DFT results

Si-for-C substitution in the near-interface region of the SiO₂/4H-SiC(11̄00) stack, 5.6 Å inside the 4H-SiC as measured from interface 2, site with 4 bonds to Si
functional: DFT-HSE06
remark: one site in one model; one charge is only metastable; this method missed its lab check
vertical level above valence band of 4H-SiC (charge +2 to +1): 0.11 eV
relaxation energy after the vertical transition (charge +2 to +1): 0.31 eV
mass-weighted displacement ΔQ between the charge states (+2/+1): 1.3 amu^½ Å

near-interface carbon interstitial in Al₂O₃/4H-SiC(0001), Al₂O₃/4H-SiC(0001̄) C-face interface 2, 0.6 Å into the amorphous Al₂O₃, neighbours 1 C, 1 O at q = +2 and 1 Al, 1 C, 1 O at q = -4
functional: DFT-HSE06
remark: one site in one model; one charge is only metastable; includes a wider rearrangement of the stack; this method missed its lab check; includes rebonding
vertical level above valence band of 4H-SiC (charge +1 to 0): 2.43 eV
relaxation energy after the vertical transition (charge +1 to 0): 4.02 eV
mass-weighted displacement ΔQ between the charge states (+1/0): 21.3 amu^½ Å